Computed values

Crystal; Symmetry; System; Theory; First-shell B bond distance (max.) [Å]; Strain component in the direction normal to (100) [%]
orthorhombic TiAgB; Cmcm; -2.4% biaxial strain in the (100) plane; r2SCAN meta-GGA; 1.727; 2.257